{"compound": "monoclinic ZrO2", "space_group": "P21/c", "system": "Zr-site Sr (Sr_Zr), net spin 2 μB at charge +2 and 1 μB at charge +1, in a metastable form at charge +1", "method": "DD-r2SCAN", "remark": "the same atoms are lower as another defect; such values missed their lab check", "effective mode energy in charge state +2, one-dimensional +2/+1 configuration coordinate [meV]": 34, "reorganization energy in charge state +1, from the optimized geometry of charge state +2 [eV]": 1.42, "Huang–Rhys factor on the q = +1 potential energy surface, starting from the q = +2 structure": 35, "effective mode energy in charge state +1, one-dimensional +2/+1 configuration coordinate [meV]": 36, "PL FWHM (0 K, electron capture, initial charge +2) [eV]": 0.60}
{"compound": "a single Hf adatom at an A step (with a square microfacet) of Hf(0001)", "method": "RPBE", "remark": "the same calculation in r2SCAN+rVV10 missed its lab check on metal adatoms; the slab's magnetism may be an artefact", "adsorption energy at the step foot, relative to the free atom (negative = bound) [eV]": -5.381}
{"compound": "iron-doped 2H-MoS2 (P63/mmc) at a doping level of 7.7×10²⁰ atoms/cm³ (4.17% Mo-site substitution)", "system": "bulk layered crystal, periodic array of neutral dopants, at the undoped r2SCAN+rVV10 lattice, site symmetry mm2, no spin-orbit coupling", "method": "TASK on r2SCAN+rVV10 geometries", "remark": "not checked against measurements; another form is close in energy, and other methods may prefer it", "calculated E − E_VBM of the second-lowest minority-spin impurity band in the gap, band average [eV]": 1.07, "calculated minimum of the second-lowest minority-spin dopant-induced band in the gap relative to the valence band maximum [eV]": 0.98, "calculated E_top − E_VBM of the second-lowest minority-spin impurity band in the gap [eV]": 1.11, "electron occupancy of the next-to-lowest minority-spin impurity band in the gap [%]": 0.0, "Fe weight of the second-lowest minority-spin in-gap impurity band [%]": 52, "neighbor-atom character around Fe of the second-lowest in-gap impurity band in the minority-spin channel [%]": 9.0}
{"compound": "In-Ga-O in the amorphous phase (In:Ga at. ratio 1:2)", "system": "O atom (bonded to 3 In; to 3 In and 1 Ga without the defect; 2.59 Å from the defect) at interstitial H (charge -1; as a hydroxyl; nearest metals Ga at 2.3 Å, In at 2.5 Å, In at 2.5 Å, In at 2.8 Å and Ga at 3.1 Å)", "method": "HSE06 on r2SCAN geometries", "remark": "such values missed their lab check; a learned potential made the glass; metals trap two of the electrons, and in HSE06 such forms are almost never as stable as charge +1; includes a lasting rearrangement of the glass", "¹⁷O quadrupole coupling constant (C_Q) [MHz]": 4.88}
{"compound": "In-Zn-O in the amorphous phase (In:Zn at. ratio 2:1)", "system": "In atom (with a share of the trapped electrons; neighbours O at 2.13, 2.27, 2.28, 2.34 and 2.43 Å; nearest metal In at 2.88 Å; 1.66 Å from the defect) at an O vacancy (charge 0; the missing O was bonded to 3 In; nearest metals In at 1.3 Å, In at 1.7 Å, In at 3.4 Å, Zn at 3.5 Å and In at 3.5 Å)", "method": "r2SCAN ΔSCF", "remark": "not checked against measurements; a learned potential made the glass; the structure isn't a minimum in HSE06; it may ionize in a larger cell; includes a lasting rearrangement of the glass", "ΔBE(In 3d) relative to the In mean in the defect-free film [eV]": -0.56}
{"compound": "F on O's site in amorphous In-Ga oxide (In:Ga = 2:1)", "system": "at an O site originally bonded to Ga at 1.92 Å, Ga at 1.94 Å, In at 2.06 Å", "method": "HISS", "remark": "a learned potential made the glass; not checked against measurements; one site in one model; includes a lasting rearrangement of the glass", "Fermi level, counted upwards from the conduction band minimum, at which the ion takes two electrons and parts into a neutral O vacancy and a distant ion (charge +1) [eV]": 0.23}
{"compound": "Ga-Zn-O in the amorphous phase (Ga:Zn at. ratio 1:1)", "system": "O atom (bonded to 2 Ga and 1 Zn; 3.80 Å from the defect) at interstitial H (charge -1; as a hydroxyl; nearest metals Zn at 2.4 Å, Zn at 2.4 Å, Zn at 2.5 Å, Zn at 2.6 Å and Ga at 2.7 Å)", "method": "r2SCAN meta-GGA", "remark": "not checked against measurements; a learned potential made the glass; metals trap two of the electrons; includes a lasting rearrangement of the glass; without the cell's charged background, about 0.2 eV higher per unit of positive charge; with the core hole its sign may differ", "initial-state O 1s core-level binding energy shift relative to the O average in the defect-free film [eV]": 0.22, "O 1s binding energy shift in the initial-state approximation, relative to the same atom without the defect [eV]": 0.13}
{"compound": "Ge(100)-(2×1):F with one F per dimer atom", "system": "etch step (*Ge)GeF3 + H2O(g) → *GeH + GeF3(OH)(g) (H2O breaking the last Ge-Ge back bond; once the site has reacted with 2 F2), 1.28 nm² cell", "method": "rev-vdW-DF2//r2SCAN+rVV10", "remark": "r2SCAN+rVV10 missed its lab check on barriers; a barrierless path may exist; a higher saddle may lie on the way; may include the relief of strain in an etched pit; other bonds change too; the saddle covers only a later part of the step; the saddle covers only part of the step", "ΔE‡_rev (adsorbed products → TS) [eV]": 0.63}
{"compound": "cluster of 6 Mg atoms on the bare InP(110) surface", "system": "lowest flat-lying form", "method": "r2SCAN+rVV10", "remark": "the flat form isn't level", "min. d(Mg–Mg), intracluster [angstrom]": 3.09, "d_min(P_surf) [angstrom]": 2.50, "Bader charge transfer from the cluster to the support (positive when the cluster loses electrons) [e]": 7.01, "total Hirshfeld spin moment of the cluster [Bohr magnetons]": 0.0, "adhesion energy relative to the free cluster frozen in its supported geometry (positive = bound) [eV]": 9.46}
{"compound": "hydroxylated α-Al2O3(0001), with 15.3 bridging OH per nm²", "system": "band of the Hf-O stretch of O bonded to C and Hf (mixed with the motion of the slab's own bonds; skeletal bend at Al bonded to six O; 2 modes per cell) at the reacting site after the step O-H* + Hf(OMe)4 → O-Hf(OMe)3* + MeOH, 1.4 nm² cell", "method": "DFT (PBEsol)", "remark": "not checked against measurements; the product may have lower forms; less sure, as it couples to atoms that were held; rough, from few k-points", "integrated IR absorption intensity per cell, summed over both in-plane polarisations [km/mol]": 210}
{"compound": "initially bare cubic TaN(100), then modified (added O: 5.2 per nm²)", "system": "recoil ejection of N from the surface, kick along the outward normal to the N atom, which has 3 N-Ta bonds to the surface and lies 0.81 Å below the highest atom, 0.77 nm² cell at 0 K, one trajectory after a recoil of 10.39 eV", "method": "r2SCAN molecular dynamics", "backward pull on the N atom 4.62 fs into the trajectory [eV/Å]": 4.93, "backward pull on the N atom 9.91 fs into the trajectory [eV/Å]": 5.74, "backward pull on the N atom 15.34 fs into the trajectory [eV/Å]": 2.99, "backward pull on the N atom 23.05 fs into the trajectory [eV/Å]": 2.03, "backward pull on the N atom 33.39 fs into the trajectory [eV/Å]": 1.43, "backward pull on the N atom 43.34 fs into the trajectory [eV/Å]": 0.88}
{"compound": "monoclinic (P21/c) HfO2 with Y on 6.25% of the cation sites and H on 3.12% of the anion sites", "system": "stress-free, one quasi-random Hf30Y2O62H2 cell", "method": "HSE06 hybrid DFT", "remark": "not checked against measurements", "calculated bandgap (counting any defect levels) [eV]": 5.86}
{"compound": "alpha-GaN", "system": "N-site As next to Ga-site Fe (As_N–Fe_Ga), charge +1, spin 2, about C3v symmetry, nucleus: N with 1 Fe at 1.91 Å and 3 Ga at 1.95 to 1.98 Å, 1.91 Å from the atom with the most spin, mean of 3 alike", "method": "DD-PBE0 on HSE06 geometries", "remark": "may be spin-contaminated", "isotropic part of the nitrogen-14 hyperfine tensor [MHz]": 3.68, "¹⁴N dipolar HFCC A_dip (A∥ = A_iso + 2A_dip) [MHz]": 0.79, "spin density integrated over the atom's Voronoi cell [electrons]": 0.139}
{"compound": "CuCl surface with (110) orientation", "system": "reaction Cu* + Cl* + 2 PEt3(g) → Cu vacancy + CuCl(PEt3)2(g) at a top Cu atom (originally bonded to 3 Cl), 1.60 nm² cell", "method": "ωB97M-V//r2SCAN+rVV10", "remark": "not checked against measurements; the whole slab distorted, so it may not be the real surface", "net reaction energy per atom removed [eV]": -0.43}
{"compound": "Ga-Zn-O in the amorphous phase (Ga:Zn at. ratio 2:1)", "system": "Zn atom (with a share of the trapped electrons; neighbours O at 2.10, 2.12 and 2.14 Å; nearest metal Ga at 2.43 Å; 4.0 Å from the defect) at interstitial H (charge -1; as a hydroxyl; nearest metals Ga at 2.4 Å, Zn at 2.7 Å, Ga at 2.8 Å, Ga at 3.0 Å and Ga at 3.0 Å)", "method": "r2SCAN meta-GGA", "remark": "such values missed their lab check; a learned potential made the glass; metals trap two of the electrons", "C_Q (e²qQ/h) of ⁶⁷Zn [MHz]": -18.3, "quadrupole asymmetry parameter η": 0.85}
{"compound": "ligand-exchange channel of the gas-phase RhF6 + SiH3N(CH3)2 reaction leading to Rh(N(CH3)2)F5 + SiH3F", "method": "r2SCAN-D4//ωB97X-D3(BJ)", "remark": "not checked against measurements; spin-contaminated", "enthalpy of reaction at 298 K [kJ/mol]": -297.1}
{"compound": "the reaction PH2* → PH* + H* on Cu(111)", "method": "harmonic transition-state theory on optB88-vdW//rev-vdW-DF2", "remark": "the same calculation in rev-vdW-DF2 missed its lab check on barriers", "log10 of the forward rate constant in s⁻¹ at 200 °C": 7.1, "log10 of the forward rate constant in s⁻¹ at 300 °C": 8.1, "log10 of the forward rate constant in s⁻¹ at 400 °C": 8.8, "base-10 logarithm of the per-site reverse rate constant in s⁻¹ at 300 °C and unit coverages": 8.0}
{"compound": "Re_4 cluster supported on a MoTe2 monolayer", "system": "unreacted with the surface", "method": "HSE06+D3(BJ)//r2SCAN+rVV10", "remark": "the same calculation in r2SCAN+rVV10 missed its lab check; rests on an intact structure that is metastable against reacting with the surface; the program warned about an electronic state; the flat form isn't level", "flat-lying to heaped or upright conversion energy [eV]": -0.09}
{"compound": "reaction ZrCpCl3* → ZrCpCl2* + Cl* on Si-terminated ZrSi2(021) (axes c < a < b)", "method": "RPBE//rev-vdW-DF2", "remark": "the barrier may be too low, as DFT didn't follow the whole path; the reactant is unbound in this method, so this means little", "transition-state energy relative to the adsorbed reactant [eV]": 0.16}
{"compound": "tetragonal P4mm PbZr0.5Ti0.5O3(001) ferroelectric capacitor with Ag(001) electrodes under short-circuit boundary conditions", "system": "16 cation planes thick, ending in (Zr,Ti)O2 below and PbO above, ordered alloy, fcc Ag strained to fit the film, single domain, polarized toward the top interface, at the interface that the polarization points toward", "method": "r2SCAN+rVV10", "remark": "not checked against measurements", "2D density of Pb(film)···Ag(electrode) close contacts [per nm²]": 25.2, "minimum d(Pb–Ag) across the interface (film Pb, electrode Ag) [angstrom]": 3.15, "mean contact distance d(Pb_film–Ag_electrode) [angstrom]": 3.15}
{"compound": "rutile SnO2", "system": "Sn-site Ga (Ga_Sn), charge +1", "method": "HSE06 hybrid DFT", "separation between the gallium atom and each of its 2 nearest oxygen atoms [angstrom]": 1.86, "k_stretch(Ga–O) for the 2 nearest O atoms [eV/Å²]": 10.3, "d(Ga–O) for the 3rd nearest O atom [angstrom]": 1.98, "Ga–O bond-stretching force constant k (3rd closest O atom) [eV/Å²]": 6.2, "Ga–O distance (4th nearest O atom) [angstrom]": 1.99, "spring constant along the line from gallium to the 4th closest oxygen atom [eV/Å²]": 3.4}
{"compound": "β-Si3N4(0001) terminated with 6.0 NH2/nm² and 6.0 NH/nm²", "system": "etch step (*N)2(*NH)SiF + HF(g) → (*N)2SiF2···*NH2 (HF adding across the Si-N back bond (to *NH), with a neighbouring group of the surface as the proton's relay), 1.50 nm² cell", "method": "transition-state theory on ωB97M-V//r2SCAN+rVV10", "remark": "r2SCAN+rVV10 missed its lab check on barriers; a higher saddle may lie on the way; other bonds change too", "base-10 logarithm of the forward rate per unoccupied site in s⁻¹, from the gas at 1 Torr, 250 °C": -5.9, "base-10 logarithm of the forward rate per unoccupied site in s⁻¹, from the gas at 1 Torr, 600 °C": -2.8, "log10 of the rate constant (s⁻¹) from the adsorbed state at 25 °C": -12.2, "log10 of the rate constant (s⁻¹) from the adsorbed state at 250 °C": -1.9, "log10 of the rate constant (s⁻¹) from the adsorbed state at 600 °C": 3.6}
{"compound": "HfO2", "space_group": "Pca21", "system": "Al on Hf's site next to Sc on Hf's site, charge -1, spin 1/2, about C1 symmetry, nucleus: Al with 6 O at 1.91 to 2.03 Å, part of the defect, 1.91 Å from the atom with the most spin", "method": "HSE06 hybrid DFT", "remark": "this charge is never the stable one; the electron may be partly the host's own; the isotropic part lacks core polarization", "smallest-magnitude principal value of the ²⁷Al hyperfine tensor [MHz]": -27.8, "principal ²⁷Al hyperfine coupling of second-largest magnitude [MHz]": -30.9, "largest-magnitude principal component of A(²⁷Al) [MHz]": -31.2}
{"compound": "Ga vacancy point defect near the junction of GaN(0001) and Al0.5Ga0.5N lattice-coherent with it in the plane", "system": "6.0 Å into the Al0.5Ga0.5N from interface 2, the N face, (000-1), of GaN against Al0.5Ga0.5N, at a site bonded to 4 N", "method": "HSE06 hybrid DFT", "remark": "one site in one model; the defect moves or rebonds away from this site; not converged with the cell's size; this method missed its lab check", "U_eff = E(q+1) + E(q−1) − 2E(q) at q = +3 [eV]": 1.00}